Computed values

Task: estimate the PBEsol result for SnAl2BaO6 [#155] (pressurized to 7.5 GPa).
Answer: ΔV/V -4.246 %

Task: estimate the PBEsol result for ordered Si0.5Ge0.3Sn0.2 [#160] (pressurized to 2 GPa).
Answer: ΔV/V -2.870 %

Q: What does PBE+D3(BJ) give for chloromagnesite (anhydrous magnesium chloride) (pressurized to 4 GPa)?
A: The ΔV/V is -11.53 %.

Q: What does LDA give for ordered Hf0.5Ti0.5O2 [#119] (pressurized to 5 GPa)?
A: The ΔV/V is -2.388 %.